Formula & Space group & Theory & Result \\
\hline
Sc2MoO6 & P42/mnm & Boltzmann equation in r2SCAN & relative coherence contribution to the lattice thermal conductivity at 300 K (BTE, r2SCAN) 11.44 %; lattice thermal conductivity anisotropy ratio κ$_{max}$/κ$_{min}$ at 300 K (BTE, r2SCAN) 1.04; smallest principal value of the lattice thermal conductivity tensor at 300 K from the Boltzmann transport equation with r²SCAN 7.03 W/mK; average relative linewidth ⟨Γ/ω⟩ at 300 K from the r2SCAN phonon Boltzmann equation 3.85 %; orientation-averaged phonon thermal conductivity at 300 K from r²SCAN Boltzmann transport calculations 7.13 W/mK \\
potassium gadolinium silver sulfide KGd$_2$AgS$_4$ & Cmcm, No. 63 & Boltzmann equation in r2SCAN & relative coherence contribution to the lattice thermal conductivity at 300 K (BTE, r2SCAN) 7.88 %; mean relative phonon linewidth at 300 K (r2SCAN) 3.4 % \\
YbZn2P2 & P-3m1 & Boltzmann equation in r2SCAN & relative coherence contribution to the lattice thermal conductivity at 300 K (BTE, r2SCAN) 1.00 %; average relative linewidth ⟨Γ/ω⟩ at 300 K from the r2SCAN phonon Boltzmann equation 1.90 % \\
magnesium cadmium selenide MgCdSe$_2$ & P-4m2, No. 115 & Boltzmann equation in r2SCAN & relative coherence contribution to the lattice thermal conductivity at 300 K (BTE, r2SCAN) 0.78 %; lattice thermal conductivity anisotropy ratio κ$_{max}$/κ$_{min}$ at 300 K (BTE, r2SCAN) 1.20; smallest principal value of the lattice thermal conductivity tensor at 300 K from the Boltzmann transport equation with r²SCAN 6.70 W/mK; mean relative phonon linewidth at 300 K (r2SCAN) 1.1 %; orientation-averaged phonon thermal conductivity at 300 K from r²SCAN Boltzmann transport calculations 7.59 W/mK \\
TiW2O8 & C2/m & Boltzmann equation in r2SCAN+rVV10 & relative coherence contribution to the lattice thermal conductivity at 300 K (BTE, r2SCAN) 11.70 %; lattice thermal conductivity anisotropy ratio κ$_{max}$/κ$_{min}$ at 300 K (BTE, r2SCAN) 2.43; smallest principal value of the lattice thermal conductivity tensor at 300 K from the Boltzmann transport equation with r²SCAN 2.13 W/mK; average relative linewidth ⟨Γ/ω⟩ at 300 K from the r2SCAN phonon Boltzmann equation 3.70 %; mean phonon thermal conductivity κ$_{ph}$ at 300 K calculated using r2SCAN with van der Waals corrections 3.87 W/mK \\
Ga$_2$Ge$_2$O$_7$ & C2/c, No. 15 & Boltzmann equation in r2SCAN & relative coherence contribution to the lattice thermal conductivity at 300 K (BTE, r2SCAN) 6.03 %; lattice thermal conductivity anisotropy ratio κ$_{max}$/κ$_{min}$ at 300 K (BTE, r2SCAN) 1.23; smallest principal value of the lattice thermal conductivity tensor at 300 K from the Boltzmann transport equation with r²SCAN 6.91 W/mK; average relative linewidth ⟨Γ/ω⟩ at 300 K from the r2SCAN phonon Boltzmann equation 1.98 %; average κ$_L$ (r2SCAN, 300 K) 7.8 W/mK \\
Mg3TeSe2 & Cc & Boltzmann equation in r2SCAN & relative coherence contribution to the lattice thermal conductivity at 300 K (BTE, r2SCAN) 1.03 %; lattice thermal conductivity anisotropy ratio κ$_{max}$/κ$_{min}$ at 300 K (BTE, r2SCAN) 1.19; r2SCAN phonon thermal conductivity κ$_{ph}$ in the direction of poorest heat conduction at 300 K 9.50 W/mK; average relative linewidth ⟨Γ/ω⟩ at 300 K from the r2SCAN phonon Boltzmann equation 0.70 %; orientation-averaged phonon thermal conductivity at 300 K from r²SCAN Boltzmann transport calculations 10.53 W/mK \\
TaSbO4 & P-1 & Boltzmann equation in r2SCAN & relative coherence contribution to the lattice thermal conductivity at 300 K (BTE, r2SCAN) 30.81 %; lattice thermal conductivity anisotropy ratio κ$_{max}$/κ$_{min}$ at 300 K (BTE, r2SCAN) 1.27; r2SCAN phonon thermal conductivity κ$_{ph}$ in the direction of poorest heat conduction at 300 K 1.78 W/mK; average relative linewidth ⟨Γ/ω⟩ at 300 K from the r2SCAN phonon Boltzmann equation 4.67 %; orientation-averaged phonon thermal conductivity at 300 K from r²SCAN Boltzmann transport calculations 2.04 W/mK \\
barium calcium oxide BaCa$_2$O$_3$ & P-3m1, No. 164 & Boltzmann equation in r2SCAN & relative coherence contribution to the lattice thermal conductivity at 300 K (BTE, r2SCAN) 7.40 %; lattice thermal conductivity anisotropy ratio κ$_{max}$/κ$_{min}$ at 300 K (BTE, r2SCAN) 1.32; r2SCAN phonon thermal conductivity κ$_{ph}$ in the direction of poorest heat conduction at 300 K 3.28 W/mK; average relative linewidth ⟨Γ/ω⟩ at 300 K from the r2SCAN phonon Boltzmann equation 3.46 %; orientation-averaged phonon thermal conductivity at 300 K from r²SCAN Boltzmann transport calculations 3.97 W/mK \\
MgZnS2 & P-4m2 & Boltzmann equation in r2SCAN & relative coherence contribution to the lattice thermal conductivity at 300 K (BTE, r2SCAN) 0.51 %; lattice thermal conductivity anisotropy ratio κ$_{max}$/κ$_{min}$ at 300 K (BTE, r2SCAN) 1.26; r2SCAN phonon thermal conductivity κ$_{ph}$ in the direction of poorest heat conduction at 300 K 15.1 W/mK; average relative linewidth ⟨Γ/ω⟩ at 300 K from the r2SCAN phonon Boltzmann equation 0.96 %; orientation-averaged phonon thermal conductivity at 300 K from r²SCAN Boltzmann transport calculations 17.67 W/mK \\
BeZnGe$_2$As$_4$ & I-4, No. 82 & Boltzmann equation in r2SCAN & relative coherence contribution to the lattice thermal conductivity at 300 K (BTE, r2SCAN) 0.19 %; lattice thermal conductivity anisotropy ratio κ$_{max}$/κ$_{min}$ at 300 K (BTE, r2SCAN) 1.15; smallest principal value of the lattice thermal conductivity tensor at 300 K from the Boltzmann transport equation with r²SCAN 25.16 W/mK; average relative linewidth ⟨Γ/ω⟩ at 300 K from the r2SCAN phonon Boltzmann equation 0.43 %; average κ$_L$ (r2SCAN, 300 K) 27.7 W/mK \\
thallium oxide Tl$_2$O$_3$ & R-3c, No. 167 & Boltzmann equation in r2SCAN & relative coherence contribution to the lattice thermal conductivity at 300 K (BTE, r2SCAN) 5.70 %; average relative linewidth ⟨Γ/ω⟩ at 300 K from the r2SCAN phonon Boltzmann equation 3.52 % \\
chalcopyrite BeSnP$_2$ & - & Boltzmann equation in r2SCAN & relative coherence contribution to the lattice thermal conductivity at 300 K (BTE, r2SCAN) 0.00 %; maximum-to-minimum directional phonon thermal conductivity ratio at 300 K from the r²SCAN functional 1.12; r2SCAN phonon thermal conductivity κ$_{ph}$ in the direction of poorest heat conduction at 300 K 33.02 W/mK; mean relative phonon linewidth at 300 K (r2SCAN) 0.3 %; orientation-averaged phonon thermal conductivity at 300 K from r²SCAN Boltzmann transport calculations 35.64 W/mK \\
AgCdInS3 & Cm & Boltzmann equation in r2SCAN+rVV10 & relative coherence contribution to the lattice thermal conductivity at 300 K (BTE, r2SCAN) 8.69 %; lattice thermal conductivity anisotropy ratio κ$_{max}$/κ$_{min}$ at 300 K (BTE, r2SCAN) 1.72; smallest principal value of the lattice thermal conductivity tensor at 300 K from the Boltzmann transport equation with r²SCAN 0.87 W/mK; average relative linewidth ⟨Γ/ω⟩ at 300 K from the r2SCAN phonon Boltzmann equation 3.54 %; orientation-averaged phonon thermal conductivity at 300 K from r²SCAN Boltzmann transport calculations 1.12 W/mK; r²SCAN+rVV10 κ$_l$,avg at T = 300 K and grain size d = 20 nm 0.686 W/mK \\
yttrium indium oxide Y$_3$InO$_6$ & R-3, No. 148 & Boltzmann equation in r2SCAN & relative coherence contribution to the lattice thermal conductivity at 300 K (BTE, r2SCAN) 4.37 %; lattice thermal conductivity anisotropy ratio κ$_{max}$/κ$_{min}$ at 300 K (BTE, r2SCAN) 1.07; smallest principal value of the lattice thermal conductivity tensor at 300 K from the Boltzmann transport equation with r²SCAN 11.78 W/mK; average relative linewidth ⟨Γ/ω⟩ at 300 K from the r2SCAN phonon Boltzmann equation 1.46 %; orientation-averaged phonon thermal conductivity at 300 K from r²SCAN Boltzmann transport calculations 12.30 W/mK; r2SCAN orientationally averaged lattice thermal conductivity κ$_{lat}$ for 20 nm grains at 300 K 3.73 W/mK \\
SrAs$_2$O$_6$ & P6$_3$/mcm, No. 193 & Boltzmann equation in r2SCAN & relative coherence contribution to the lattice thermal conductivity at 300 K (BTE, r2SCAN) 2.38 %; lattice thermal conductivity anisotropy ratio κ$_{max}$/κ$_{min}$ at 300 K (BTE, r2SCAN) 2.32; r2SCAN phonon thermal conductivity κ$_{ph}$ in the direction of poorest heat conduction at 300 K 8.10 W/mK; average relative linewidth ⟨Γ/ω⟩ at 300 K from the r2SCAN phonon Boltzmann equation 0.91 %; orientation-averaged phonon thermal conductivity at 300 K from r²SCAN Boltzmann transport calculations 15.24 W/mK \\